Calculated properties

1. a-InGaZnO4 at a low density of 5.24 g/cm³, In atom (bonded to 5 O; 3.81 Å from the defect) at interstitial H (charge -1; as H on metal; nearest metals Ga at 1.6 Å, In at 2.0 Å, Ga at 2.9 Å, Ga at 3.1 Å and Ga at 3.1 Å): r²SCAN (remark: not checked against measurements; a learned potential made the glass; usually not the lowest form at this charge; without the cell's charged background, about 0.2 eV higher per unit of positive charge; with the core hole its sign may differ) initial-state In 1s binding-energy shift (relative to its element's mean in the defect-free film) -0.07 eV, initial-state In 1s binding-energy shift (relative to the same atom without the defect) -0.12 eV